DFT results

At the r2SCAN level, Tm3Ru2Ge3 (thulium ruthenium germanide) (Cmcm) shows a per-atom electron population of the occupied Ge(4p) states of 2.9 and a germanium 4p band centre (filled states only, Fermi level at zero) of -3.08 eV. According to r2SCAN, YPaGe2O8 (I-4m2) has an energy separation ΔE to the next valence band of 0.00 eV. According to r2SCAN+rVV10 shifted to the HSE06 gap, TlCl4 (thallium chloride) (C2/m) has an absorption threshold for vertical transitions at α = 1 μm⁻¹ of 3.18 eV, a computed onset energy in excess of the band gap Eg of 0.19 eV, an absorption threshold for vertical transitions at α = 10 μm⁻¹ of 3.37 eV, a direct absorption coefficient at 589 nm of 0.00 per μm and a η_max of an ideal 0.5 μm thick solar cell (direct transitions only) of 1.9 %. According to r2SCAN, V6GeSb (Pm-3) has a σ_abs/V for a small spherical nanoparticle in water at λ = 400–700 nm of 11 μm²/μm³ and a σ_abs/V for a small spherical nanoparticle in water at λ = 700–1350 nm of 3.3 μm²/μm³. According to r2SCAN+U+rVV10, Cs2MnBr5 (cesium manganese bromide) (P4/mmm) has an enthalpy of formation of -1.5 eV atom⁻¹. According to HSE06, Rb2PbUTe4 (P2/m) has a computed band-gap energy of 1.6 eV. According to r2SCAN+rVV10, intermetallic SrCu (P6_3/mmc) has a G-modulus of 11.2 GPa, a Young modulus of 29.4 GPa, a Poisson ratio of 0.31, a ρ_calc of 4.10 g/cc, an inverse volume compressibility of 25.2 GPa and a universal elastic anisotropy index of 1.2. At the r2SCAN level, Ba3SrGe2 (barium strontium germanide) (Ibam) shows a B/G of 1.80, a longitudinal wave speed cL of 2.75 km/s, a transverse sound velocity of 1.55 km/s, a vm of 1.73 km/s, a Debye temperature of 151 K and a minimum lattice thermal conductivity of 0.28 W m-1 K-1.